First-principles data

compound & space group & case & theory & remark & result \\
\hline
Ta2ZrHfSi2 & #107 & (1 0 0) face, 5.7 Å thick film & rev-vdW-DF2 & - & WF 4.2 eV \\
Rh4YSr2Sb3 & #115 & neutral vacant Sb site (5-fold site), 30-atom supercell, referenced to the pure elements & r²SCAN+SOC & doubtful: it includes the strain energy of another functional's geometry & E_form 3.8 eV \\